{"compound": "MgPd9Sb2", "space_group": "P4/mmm", "method": "r²SCAN", "average volume of magnesium atoms by Bader partitioning [Å^3]": 5.5, "average volume of palladium atoms by Bader partitioning [Å^3]": 16.8, "average volume of antimony atoms by Bader partitioning [Å^3]": 16.9}